Simulation summary

Crystal & Space group & Functional & Bulk modulus B [GPa] \\
\hline
MgSnN2 & R3m & PET-OMat-S (machine-learned potential) & 112 \\
SrAuP & P-6m2 & PET-OMAD-S (machine-learned potential) & 68 \\
SrZn2GaSi & I4mm & PBEsol & 68 \\
InCdSb & P6_3mc & PBEsol & 47 \\